Co4Ni in Immm by HSE06 (remark: doubtful: the cell isn't fully relaxed) → calculated band gap 0.00 eV
K3AgZn2Se4 in Cm by HSE06 → calculated band gap 2.34 eV
Be3ZnSe4 in P-43m, +1.5% (110) biaxial strain, out-of-plane dimension fixed by M05-2X → calculated band gap 5.66 eV
PbHgSSe in P3m1 by r²SCANh → calculated band gap 1.55 eV